Simulation summary

the In0.625Al0.375As0.5625P0.4375/In0.5625Ga0.4375As heterojunction on a (001) InP substrate was studied in HSE06 with spin–orbit coupling, where its electron barrier from the first layer into the second layer equals -0.556 eV, its hole barrier from the first layer into the second layer equals -0.353 eV, its theoretical Eg(first layer) equals 1.510 eV and its theoretical Eg(second layer) equals 0.601 eV.
Fd-3m Bi2Ir2O7(110) on R-3m RbErO2(10-14) was studied in r2SCAN+rVV10, where its minimum atom–atom distance between film and substrate equals 2.14 angstrom and its interface dipole equals 2.33 eV.